Computed values

## melt-quenched amorphous InGaZnO4 (quench rate 270 K/ps), O atom (bonded to 2 In and 2 Zn; 2.87 Å from the defect) at interstitial H (charge -1; as a hydroxyl; nearest metals Zn at 2.6 Å, In at 2.7 Å, In at 2.7 Å, In at 2.7 Å and In at 2.9 Å)
r2SCAN results
remark: such values missed their lab check; a learned potential made the glass; it may ionize in a larger cell; metals trap two of the electrons, and in HSE06 such forms are almost never as stable as charge +1
oxygen-17 quadrupolar coupling C_Q: -1.73 MHz
quadrupole asymmetry parameter η: 0.38